First-principles data

W on Hf's site in HfZrO4 (Pc) (polar orthorhombic phase, Hf and Zr in alternate (001) planes, charge +1, spin 1/2, about C1 symmetry, nucleus: W with 7 O at 1.93 to 2.21 Å, part of the defect and with the most spin) was studied in HSE06 (remark: transition-metal guests' couplings missed their lab check; the orbital term is left out, and may be large; the isotropic part lacks core polarization; in a test radical the isotropic part was over 25% off the all-electron value), where its axial ¹⁸³W hyperfine coupling b (A∥ = a + 2b) equals -33.9 MHz.